First-principles data

| Compound | Symmetry | Case | Method | Result |
|---|---|---|---|---|
| InBi2SbTe6 | - | (010)-oriented film, ~10 Å thick, indexed on the ordered crystal's axes, outermost Sb replaced by Ga | HSE06 hybrid DFT | work function 4.3 eV |
| NbCs2SeCl5 (1 0 0) surface | I4mm | 7.3 Å thin film | r2SCAN meta-GGA | calculated bandgap energy 2.1 eV |